DFT results

Q: What does RPBE give for Ta substituting for Mo at the (112)[1-10] symmetric tilt grain boundary in C11b MoSi2 (1.22 solute atoms per nm²) (remark: not checked against measurements)?
A: The segregation energy from the same sort of site in bulk MoSi2 (negative if bound) (most stable site) is -0.68 eV.